Simulation summary

formula  symmetry  theory  computed energy band gap [eV]
monoclinic Li4RuSbO6  C2, #5  hybrid DFT (HSE06)  2.28
trigonal Li2CeI6  P-31m, #162  hybrid DFT (HSE06)  1.81
NaTl$_{2}$InCl$_{6}$  I4/m  hybrid DFT (HSE06)  4.49
Ba$_{2}$SrNpS$_{6}$  P2$_{1}$/c  hybrid DFT (HSE06)  1.73